Computed values

When O diffusion along the Σ9 (221)[1-10] symmetric tilt grain boundary in fcc Ir is calculated with RPBE (remark: the same calculation in r2SCAN missed its lab check), the ΔE_seg (reference: most stable solute site in bulk Ir, negative = segregation favored) is -0.86 eV. We ran PBEsol on r2SCAN geometries on Zn substituted at the Ni position in non-crystalline Ni50Ta50 (sample mean, one value per site) (remark: not checked against measurements; a learned potential made the glass; only 2 sites gave a value) and found that its E_sub with μ_Zn and μ_Ni set to the bulk elements is 0.59 eV. We ran r2SCAN+rVV10 on rev-vdW-DF2 geometries on an ordered monolayer of the thiol C12H10S (R-SH → RS* + H*, R = biphenyl-4-yl, H* on a surface anion) on rutile SnO2, clean (110) surface (coverage 2.33 molecules nm⁻², 1 per surface cell) (remark: not checked against measurements; sensitive to the slab's thickness) and found that its monolayer formation energy per molecule from the uncoated substrate and the vapor (negative values favorable) is -2.87 eV. We ran RPBE//r2SCAN+rVV10 on the etch step (*O)3SiCl + HF(g) → (*O)2SiClF + *OH (HF breaking the Si-O back bond) on (101)-oriented SiO2 in the alpha-cristobalite phase with 4.9 surface Cl atoms per nm² (A_cell = 1.63 nm²) (remark: r2SCAN+rVV10 missed its lab check on barriers) and found that its E_act (adsorbed reactants → TS) is 1.29 eV, its ETS (relative to separated reactants) is 1.42 eV, its reverse barrier height is 0.24 eV and its overall activation energy (maximum energy increase from any state to any subsequent state) is 1.42 eV. We ran r2SCAN on an O atom (neighbours Ga at 1.92 Å (which has 4 O), In at 2.12 Å (5 O), Zn at 2.19 Å (4 O), In at 2.29 Å (4 O); 2.54 Å from the defect) at an O vacancy holding one H (charge -1; as H on metal; the missing O was bonded to 3 In and 1 Zn; nearest metals In at 1.7 Å, Zn at 1.7 Å, In at 2.1 Å, In at 2.5 Å and Ga at 3.6 Å) in a-InGaZnO4 (remark: such values missed their lab check; a learned potential made the glass; it may ionize in a larger cell; metals trap two of the electrons, and in HSE06 such forms are almost never as stable as charge +1) and found that its oxygen-17 quadrupolar coupling C_Q is 2.95 MHz and its asymmetry parameter of the nuclear quadrupole interaction is 0.58. We ran r2SCAN on a Zn atom (bonded to 5 O; to 4 O without the defect; 2.84 Å from the defect) at interstitial H (charge -1; as a hydroxyl; nearest metals Ga at 2.5 Å, Zn at 2.6 Å, Zn at 2.8 Å, Zn at 2.8 Å and Ga at 3.1 Å) in amorphous Ga-Zn oxide (Ga:Zn = 1:1) (remark: such values missed their lab check; a learned potential made the glass; metals trap two of the electrons; includes a lasting rearrangement of the glass; the sign means little, as η is near 1) and found that its nuclear quadrupole coupling constant C_Q of ⁶⁷Zn is 22.4 MHz and its asymmetry parameter of the nuclear quadrupole interaction is 0.92. When the removal of one surface atom as SiO(g) on initially bare 4H-SiC(11-20), after adsorbing 0.9 O per nm² (1.07 nm² cell) is calculated with rev-vdW-DF2//r2SCAN+rVV10 (remark: not checked against measurements; a rebuilt layer, which a real surface needn't reach; an upper bound; this coverage is unstable against its neighbours, or a lower structure was missed), the ΔE_removal at the most favorable site found, with any ligands drawn from the surface is 4.85 eV. We ran DD-PBE0 on HSE06 geometries on a S–Cu defect pair (S_O–Cu_Zn) in zinc(II) oxide (charge +2, spin 1/2, about C1 symmetry, nucleus: Zn with 4 O at 1.91 to 2.03 Å and 1 Cu at 2.59 Å, 2.59 Å from the atom with the most spin) (remark: the isotropic part lacks core polarization) and found that its a_iso(⁶⁷Zn) is -7.13 MHz and its axial hyperfine parameter b(⁶⁷Zn) (where A∥ = a + 2b) is 0.84 MHz. We ran LAK on r2SCAN geometries on an In atom (bonded to 6 O; 3.87 Å from the defect) at interstitial H (charge -1; as a hydroxyl; nearest metals Zn at 2.5 Å, Zn at 2.6 Å, Zn at 2.7 Å, Zn at 2.7 Å and Zn at 2.8 Å) in amorphous ternary oxide containing indium and zinc in a mole ratio of 1 to 3 (remark: such values missed their lab check, which had only other elements; a learned potential made the glass; it may ionize in a larger cell; metals trap two of the electrons, and in HSE06 such forms are almost never as stable as charge +1; includes a lasting rearrangement of the glass) and found that its C_Q(¹¹⁵In) is 136 MHz. When the band of the symmetric C-H stretch of CH3 bonded to N (2 modes per cell) at the reacting site after the step SiMe3(NMe2) → SiMe3* + NMe2* on adsorbate-free Cu(110) (1.1 nm² per periodic cell) is calculated with PBEsol (remark: not checked against measurements; the product may have lower forms), the out-of-plane IR intensity per cell is 17 km/mol. When the reaction MoH2Cp2* + H* → MoH2(Cp)* + CpH* on Mo(110) is calculated with harmonic transition-state theory on rev-vdW-DF2 (remark: this method missed its lab check on barriers; an adsorbate's ring lies on the surface, and has nearly left its metal; the saddle is only one stage's, and another may be higher; the barrier may be far too high, as the path may not begin at the reactant's lowest pose; DFT didn't follow the whole path), the log10 of the forward rate constant in s⁻¹ at 200 °C, per site at unit coverages is 0.2, the log10 of the forward rate constant in s⁻¹ at 300 °C, per site at unit coverages is 2.5 and the log10 of the forward rate constant in s⁻¹ at 400 °C, per site at unit coverages is 4.1. We ran B2GP-PLYP-D3(BJ)//ωB97X-D3(BJ) on gaseous VHEt3 (name: triethylhydridovanadium) (remark: not checked against measurements) and found that its vertical ionization potential is 6.89 eV, its adiabatic ionization energy (rearranged cation) is 5.68 eV, its vertical EA is 0.85 eV and its EA_ad is 1.46 eV. We ran binary-encounter-Bethe (BEB) theory on Hartree-Fock orbitals with an ωB97M-V threshold on gaseous ScH(NEtMe)2 (name: bis(ethylmethylamido)hydridoscandium) (remark: not checked against measurements) and found that its rate coefficient for ionization by electron impact (Maxwell–Boltzmann distribution, k_BT_e = 2 eV) is 8.9e-16 m³/s, its rate coefficient for ionization by electron impact (Maxwell–Boltzmann distribution, k_BT_e = 3 eV) is 6e-15 m³/s, its rate coefficient for ionization by electron impact (Maxwell–Boltzmann distribution, k_BT_e = 5 eV) is 3.5e-14 m³/s and its rate coefficient for ionization by electron impact (Maxwell–Boltzmann distribution, k_BT_e = 10 eV) is 1.7e-13 m³/s. When an O atom (bonded to 4 Zn; 3.29 Å from the defect) at an O vacancy (charge 0; the missing O was bonded to 1 Ga and 3 Zn; nearest metals Zn at 1.7 Å, Zn at 1.7 Å, Zn at 1.9 Å, Ga at 2.1 Å and Ga at 3.3 Å) in amorphous mixed oxide of indium, gallium and zinc in the atomic proportions 1:3:6 is calculated with r2SCAN (remark: such values missed their lab check; a learned potential made the glass), the oxygen-17 quadrupolar coupling C_Q is 3.38 MHz and the asymmetry parameter of the nuclear quadrupole interaction is 0.64. When H interstitial in 3:1:2 (In:Hf:Zn) amorphous In-Hf-Zn oxide (charge: +1, species: hydroxyl, metal neighbors of O: Zn 2.12 Å, Hf 2.20 Å, Zn 2.31 Å, H to next O: 1.82 Å) is calculated with r2SCAN (remark: a learned potential made the glass; this method's wavenumbers just missed their lab check), the calculated harmonic O-H stretch frequency is 3394 1/cm, the d_O-H is 0.980 Å and the q_Bader(H) is 0.59 e. When an O atom (bonded to 3 In and 1 Zn; 3.46 Å from the defect) at an O vacancy (charge +2; the missing O was bonded to 4 In; nearest metals In at 2.1 Å, In at 2.3 Å, In at 2.5 Å, In at 2.6 Å and In at 3.3 Å) in amorphous ternary oxide containing indium and zinc in a mole ratio of 2 to 1 is calculated with HSE06 on r2SCAN geometries (remark: such values missed their lab check; a learned potential made the glass), the oxygen-17 quadrupolar coupling C_Q is 2.49 MHz. When an Al atom (bonded to 2 O at 1.78 to 1.84 Å, 1 C at 2.00 Å and 1 Al at 2.49 Å; 2.0 Å from the defect's centre; 1.1 Å into the amorphous Al2O3 from the interface at the C face (000-1) of 4H-SiC) at an O vacancy (charge -2; 1.8 Å into the amorphous Al2O3 from the interface at the C face (000-1) of 4H-SiC) in a stack of heterostructure of Al2O3 on 4H-SiC with (0001) substrate orientation is calculated with HSE06 (remark: one small model of the interface), the Al IAO charge (ground state) is 0.78 e. When the etch step *Ni + *OH + HF(g) → *Ni-F + H2O(g) (HF turning OH into H2O; once the site has reacted with 1 HF) on clean (100) surface of NiO (1.38 nm² slab cell) is calculated with RPBE//r2SCAN+rVV10 (remark: not checked against measurements; no Hubbard U), the adsorption energy before reaction (negative if bound) is -0.70 eV and the ΔE_rxn (separated reactants → separated products) is 0.27 eV. When the reaction Si-N + HBr → Si-Br + H-N of one molecule with one Si-N bond in amorphous SiOCN with 11% H (modelled as Si40O40N18C10H14) (at one 1.75 Å bond picked for a low transition state and for a low product, with the attacked Si bonded to 2 O and 2 N, and the leaving N to 3 Si at angles of 125° and 126° to the bond) is calculated with rev-vdW-DF2 on r2SCAN+rVV10 geometries (remark: barely checked against measurements; the glass is a bond-switching model; probably about 0.2 eV too low, to judge by coupled cluster on molecules; the highest of 2 saddles), the TS energy (relative to the isolated molecule and bare glass) is 0.38 eV and the activation barrier ΔE‡ referenced to the molecule's most stable precursor state at the bond is 0.97 eV. When a vacancy–La defect pair (V_O–La_Zr) in zirconium orthosilicate in I41/amd, no. 141 (charge 0, spin 1/2, about Cs symmetry, nucleus: Si with 3 O at 1.61 to 1.62 Å, with the most spin) is calculated with HSE06 (remark: this charge is never the stable one), the ∫(ρ↑ − ρ↓) dV over the atom's Voronoi cell is 0.548 electrons, the Ns↑ − Ns↓ in the atom's PAW sphere is 0.059 electrons, the PAW-sphere p spin population of the atom is 0.117 electrons and the atomic d spin population ρd (PAW sphere) is 0.028 electrons. When a substitutional O atom (O_C) in cubic diamond (carbon) (spin magnetic moments of 0 and 1 μB in charge states +2 and +1, respectively) is calculated with r2SCAN (remark: one charge would lose its carrier to a band; this method missed its lab check), the transition level ε(2+/+) measured from the VBM is -0.08 eV and the transition level ε(2+/+) measured down from the CBM is 4.44 eV. We ran LC-ωPBE-D3(BJ)/SMD//B3LYP-D4 on the aqueous oxidation of the Si-Ge bond of SiH2(GeH3)-GeH3 (a cluster model of SiGe) by H2O2 (6 further explicit waters, etchant at 1 mol/L, an alternative to the lowest path found, one-step oxidation) (remark: this method missed its lab check; a structure keeps a stray imaginary mode; ωB97M-V's barriers for Ge and SiGe are far above those from measured etch rates) and found that its Gibbs energy of activation at 25 °C taken as the largest increase from the reactants or any preceding minimum is 153.1 kJ mol⁻¹. We ran HISS on C on As's site next to a vacancy of Ga in zinc-blende GaAs in F-43m (net spin 2 μB at charge -2 and 1 μB at charge -3) (remark: the pair isn't bound at some charges) and found that its configuration coordinate displacement ΔQ for the -2/-3 transition is 3.98 amu^½ Å and its maximum ionic displacement between the -2 and -3 charge states is 0.32 Å. We ran transition-state theory on r2SCAN+rVV10 on the reaction PH3(g) → PH2* + H* (dissociative adsorption; PH2 goes to the Al rest atom and H to the Al adatom) at an adatom and the nearest rest atom (bare Al and bare Al) on clean AlN(0001)-(2×2) surface with Al adatoms (A_cell = 1.00 nm²) (remark: this method missed its lab check on barriers; a lower path may exist; one fragment hasn't reached its own site) and found that its base-10 logarithm of the forward reaction rate (s⁻¹ per vacant site) for the gaseous reactant at 1 Torr and 1350 °C is 4.6, its base-10 logarithm of the forward reaction rate (s⁻¹ per vacant site) for the gaseous reactant at 1 Torr and 1600 °C is 4.4, its log10 of the first-order rate constant in s⁻¹ for barrier crossing from the adsorbed state at 1100 °C is 11.1, its log10 of the first-order rate constant in s⁻¹ for barrier crossing from the adsorbed state at 1350 °C is 11.4 and its log10 of the first-order rate constant in s⁻¹ for barrier crossing from the adsorbed state at 1600 °C is 11.7. When the reaction SiH3N(CH3)2* → N(CH3)2* + SiH3* on Ni/Si-terminated NiSi(111) precovered with 1.7 CH2CHCH2 per nm² (1.16 nm² cell) is calculated with harmonic transition-state theory on RPBE//rev-vdW-DF2 (remark: may be too fast, as any rise to the separated fragments isn't counted), the log10 of the reactive sticking coefficient at 300 °C, neglecting site blocking by the layer is -10.7. When a 4-atom Zn cluster on Ru(0001), with a quarter layer of O in hcp hollows (2×2) (lowest form found, unreacted with the surface) is calculated with RPBE (remark: the same calculation in r2SCAN+rVV10 missed its lab check; a much lower form may have been missed; a larger cell may hold a lower, longer shape; rests on an intact structure that is metastable against reacting with the surface), the Eb/n relative to isolated adatoms (positive = attractive) is 0.11 eV, the energy to remove one atom from the cluster as an isolated adatom is 0.21 eV, the E_form per atom (vs. bulk metal) is -0.03 eV, the Eb = (E_slab + n E_atom − E_cluster/slab)/n is 0.77 eV and the splitting energy into 2-atom + 2-atom adsorbed clusters is 0.13 eV. We ran PBEsol + Landauer transport on the Ni impurity in the coherent twin boundary (Σ3 [1-10](111) symmetric tilt) of FCC Rh (substitutional at Rh site, 5.33 solute atoms/nm²) (remark: the same calculation in r2SCAN missed its lab check on pure metals' clean boundaries; what a magnetic solute adds depends strongly on the functional; the functionals differ on the solute's moment; may not be converged; its magnetic state is unsure) and found that its spin-up specific resistance is 0.374 fΩ m² and its spin-down RA product is 0.374 fΩ m². When an intermediate of the gas-phase ligand exchange SnCl2 + BBr3 → SnBrCl + BBr2Cl (singlet, with both the old and the new bonds) is calculated with ωB97M-V//ωB97X-D3(BJ) (remark: not checked against measurements), the enthalpy at 298 K with respect to the infinitely separated reactants is -39.8 kJ mol⁻¹. We ran r2SCAN on a Ga atom (neighbours O at 1.85, 1.86, 1.92 and 1.96 Å; nearest metal Ga at 3.03 Å; 3.26 Å from the defect) at interstitial H (charge +1; as a hydroxyl; nearest metals Ga at 2.4 Å, Ga at 2.5 Å, Ga at 2.8 Å, Ga at 3.0 Å and Ga at 3.1 Å) in a-Ga2O3 (remark: not checked against measurements; a learned potential made the glass; includes a lasting rearrangement of the glass; without the cell's charged background, about 0.2 eV higher per unit of positive charge; with the core hole its sign may differ) and found that its initial-state Ga 1s core-level binding energy shift relative to the Ga average in the defect-free film is 0.37 eV and its initial-state Ga 1s core-level binding energy shift relative to the same atom in the defect-free structure is 0.44 eV. When an O vacancy near the interface of amorphous HfO2 on monolayer WSe2 (6.3 Å into the amorphous HfO2 from interface 1, at a site bonded to 3 Hf) is calculated with HISS (remark: one site in one model; one charge is only metastable; a nearby site is lower; a lower state of another sort isn't counted; includes a wider rearrangement of the stack; not converged with the cell's size; a lower structure may be missing; the same calculation in HSE06 missed its lab check), the ε(+2/0) − E_VBM (monolayer WSe2) is 2.32 eV. When table salt in Fm-3m, no. 225 (under uniaxial tension along [111], all other stress components relaxed) is calculated with r2SCAN, the transverse strain along [1-10] at 1% tensile strain is -0.3 %, the transverse strain along [1-10] at 2.5% tensile strain is -0.7 %, the transverse strain along [1-10] at 5% tensile strain is -1.2 %, the transverse strain along [1-10] at 7.5% tensile strain is -1.7 %, the transverse strain along [1-10] at 10% tensile strain is -2.2 % and the transverse strain along [1-10] at 12.5% tensile strain is -2.6 %. We ran r2SCAN ΔSCF on r2SCAN+rVV10 geometries on a Cl atom (in Cl2Si; bonded to Si; one of 2 alike) of the adsorbed product of the step SiCl3* → SiCl2* + Cl* (earlier: Si2Cl6 dissociates at its bond to SiCl3; SiCl3 = trichlorosilyl) on bare monoclinic ZrO2(-111) (coverage 0.75 per nm²) (remark: not checked against measurements; the product may have lower forms) and found that its Cl 2p3/2 BE shift (reference: Cl attached to Si in Si2Cl6 vapor) is -2.03 eV, its initial-state contribution to the Cl 2p3/2 core-level shift relative to Cl bonded to Si in gas-phase Si2Cl6 is -1.09 eV and its final-state component ΔE_final of the Cl 2p3/2 shift from Cl bonded to Si in Si2Cl6 gas is -0.94 eV.